Simulation summary

Formula; Space group; Case; Functional; Result
MgHgZn₂Se₄; I4̄, tetragonal; -; DFT-r2SCAN; volume 25.1 Å³ per atom
La₂Pd₄Cu₃; Cmce, orthorhombic; (101) face; DFT-r2SCAN; E_surf 1.29 J/m2
TiW; Cmmm, orthorhombic; (010) face; DFT-r2SCAN; E_surf 2.54 J/m2
Ca₃PbS₄; R3̄m, rhombohedral; -; r2SCAN+rVV10; magnetic moment 0.00 Bohr magnetons per atom